Simulation summary

## single Co adatom on Au(1 ML, pseudomorphic)/Ru(0001)
r2SCAN+rVV10 results
remark: the added element's arrangement is assumed
nearest-neighbor Au distance at the lowest-energy site: 2.55 angstrom
h<sub>ad</sub> at the global-minimum site (zero at the clean surface's outermost atom): 2.00 angstrom
net Bader charge at the lowest-energy adsorption site: 0.45 e
adatom local spin magnetic moment, magnitude, by Hirshfeld analysis at the energetically most favorable site: 2.17 Bohr magnetons
E<sub>hcp</sub> − E<sub>fcc</sub>: 0.035 eV

## Au adatom on Au(111)
r2SCAN+rVV10 results
nearest-neighbor Au distance at the lowest-energy site: 2.68 angstrom
h<sub>ad</sub> at the global-minimum site (zero at the clean surface's outermost atom): 1.98 angstrom
net Bader charge at the lowest-energy adsorption site: -0.08 e
adatom local spin magnetic moment, magnitude, by Hirshfeld analysis at the energetically most favorable site: 0.00 Bohr magnetons
E<sub>hcp</sub> − E<sub>fcc</sub>: 0.040 eV

## single W atom adsorbed on a pseudomorphic Au single layer on W(110)
r2SCAN+rVV10 results
remark: a lower site may have been missed; the adatom is metastable, as it's lower once it enters or rearranges the surface; functionals disagree on its spin; the added element's arrangement is assumed
nearest-neighbor Au distance at the lowest-energy site: 2.62 angstrom
h<sub>ad</sub> at the global-minimum site (zero at the clean surface's outermost atom): 1.89 angstrom
net Bader charge at the lowest-energy adsorption site: 0.66 e
adatom local spin magnetic moment, magnitude, by Hirshfeld analysis at the energetically most favorable site: 3.23 Bohr magnetons